{"compound": "the gas-phase ligand exchange SiH2(OCH3)2 + SiH4 → SiH3OCH3 + SiH3OCH3", "method": "PW6B95-D3(BJ)//ωB97X-D3(BJ)", "remark": "not checked against measurements; part of the path wasn't followed, so the barrier may be higher", "activation enthalpy ΔH‡ at 298 K relative to separated reactants (singlet pathway) [kJ/mol]": 94.0}
{"compound": "magnesium monoxide (MgO)", "system": "Sc–vacancy defect pair (Sc(Mg)–V(O)), charge 0, spin 1/2, about C2v symmetry, nucleus: O with 5 Mg at 2.03 to 2.14 Å and 1 Sc at 2.21 Å, 2.21 Å from the atom with the most spin, mean of 2 alike", "method": "r2SCAN on HSE06 geometries", "remark": "in a test radical the isotropic part was over 25% off the all-electron value", "isotropic hyperfine interaction with the oxygen-17 nucleus [MHz]": -15.5, "¹⁷O anisotropic hfi parameter (A∥ − a)/2 [MHz]": -5.59}